First-principles data

| formula | space group | system | method | remark | result |
|---|---|---|---|---|---|
| Mg4Ta2Ni3Pd3 | P4/mmm | - | r2SCAN+rVV10 | - | enthalpy of formation -0.30 eV/atom |
| S | C2/c | +1.5% shear strain between [010] and [001] | DFT-LDA | doubtful | CBM effective mass 0.30 m_0 |
| F1 Na3 O4 Se1 | I4/mcm, tetragonal | - | WC | - | CBM effective mass 0.58 m_0 |
| Fe1 Ni1 Pt2 | Pmmm, orthorhombic | - | HISS | - | atomic volume 13.9 Å³ per atom |